{"formula": "POCl2F", "sg": "P21/c", "xc": "r2SCAN+rVV10", "computed minimum vertical gap between the valence and conduction bands [eV]": 5.75}
{"formula": "rock-salt magnesium monoxide", "experiment": "band gap 7.6 eV", "xc": "DFT-r2SCAN", "computed minimum vertical gap between the valence and conduction bands [eV]": 5.68}